First-principles data

When La6InSn2 (space group P-62m, #189) is calculated with DFT-r2SCAN, the total magnetic moment per atom is 0.55 μ_B/atom. When Zr2Pd3Al (space group P6_3/mmc, #194) is calculated with DFT-r2SCAN, the total magnetic moment per atom is 0.22 μ_B/atom. When Sr3PuRe2N8 (space group P-3m1, #164) is calculated with DFT-r2SCAN, the total magnetic moment per atom is 0.00 μ_B/atom. When VSn (space group I4/mmm, #139) is calculated with DFT-r2SCAN, the total magnetic moment per atom is 0.00 μ_B/atom. When Y2CoRu (space group Fm-3m) is calculated with DFT-r2SCAN, the total magnetic moment per atom is 0.00 μ_B/atom. When ZnMnSiO5 (space group P-1, #2) is calculated with r2SCAN+U, the total magnetic moment per atom is 0.00 μ_B/atom. We ran DFT-r2SCAN on Sr2AgFe2N3 (space group C2/c, #15) and found that its total magnetic moment per atom is 0.00 μ_B/atom. We ran DFT-r2SCAN on MnRhIr2 (space group I-4m2, #119) and found that its total magnetic moment per atom is 0.00 μ_B/atom. When InPuO4 (space group Cmmm, #65) is calculated with DFT-r2SCAN, the total magnetic moment per atom is 0.00 μ_B/atom. When Ba8PtP2 (space group C2/m) is calculated with DFT-r2SCAN, the total magnetic moment per atom is 0.18 μ_B/atom. When La4CoRu3Si4 (space group P-4m2, #115) is calculated with DFT-r2SCAN, the total magnetic moment per atom is 0.00 μ_B/atom. When Mn2Ti3O8 (space group C2/m) is calculated with r2SCAN+U, the total magnetic moment per atom is 0.00 μ_B/atom. We ran r2SCAN+U on Cu2ZnIrO6 (space group P1) and found that its total magnetic moment per atom is 0.00 μ_B/atom. When La4GaGe3 (space group Pmm2, #25) is calculated with DFT-r2SCAN, the total magnetic moment per atom is 0.00 μ_B/atom. When SrNiF5 (space group P2_12_12_1, #19) is calculated with r2SCAN+U, the total magnetic moment per atom is 0.14 μ_B/atom. We ran r2SCAN+U on CrSO4 (space group Cmcm) and found that its total magnetic moment per atom is 0.00 μ_B/atom. When CaFeSiO4·H2O (space group Cc, #9) is calculated with r2SCAN+U, the total magnetic moment per atom is 0.00 μ_B/atom. When Na2RhH2F8 (space group C2/m, #12) is calculated with DFT-r2SCAN, the total magnetic moment per atom is 0.08 μ_B/atom. When Rb2CeCuCl8 (space group P-1) is calculated with r2SCAN+U+rVV10, the total magnetic moment per atom is 0.00 μ_B/atom. We ran r2SCAN+U on BaNp2F11 (space group Ima2, #46) and found that its total magnetic moment per atom is 0.36 μ_B/atom. We ran r2SCAN+rVV10 on C18H10Cr2O6 (space group P2_1/c, #14) and found that its total magnetic moment per atom is 0.00 μ_B/atom. We ran DFT-r2SCAN on Eu(HF)(BF4)2F (space group P21/m) and found that its total magnetic moment per atom is 0.43 μ_B/atom. We ran r2SCAN+rVV10 on LiCr2TiSe6 (space group P-3m1, #164) and found that its total magnetic moment per atom is 0.00 μ_B/atom. When TlPbCoCl5 (space group C2/c) is calculated with r2SCAN+U+rVV10, the total magnetic moment per atom is 0.00 μ_B/atom. We ran DFT-r2SCAN on Sr2MnRh3Sb4 (space group P-4m2, #115) and found that its total magnetic moment per atom is 0.00 μ_B/atom. We ran DFT-r2SCAN on NbVCo2 (space group P4/mmm, #123) and found that its total magnetic moment per atom is 0.96 μ_B/atom. When YCo2Ga2 (space group I4/mmm) is calculated with DFT-r2SCAN, the total magnetic moment per atom is 0.00 μ_B/atom. When Bi2CuRhO6 (space group P2_1/c, #14) is calculated with r2SCAN+U, the total magnetic moment per atom is 0.00 μ_B/atom. We ran r2SCAN+U on Li2TiV3O8 (space group R-3m, #166) and found that its total magnetic moment per atom is 0.36 μ_B/atom. When Sc2CoNi (space group P4/mmm, #123) is calculated with DFT-r2SCAN, the total magnetic moment per atom is 0.17 μ_B/atom. We ran DFT-r2SCAN on Sc2Ti2C3 (space group C2/m, #12) and found that its total magnetic moment per atom is 0.04 μ_B/atom. When BaCu2F8 (space group I422) is calculated with DFT-r2SCAN, the total magnetic moment per atom is 0.00 μ_B/atom.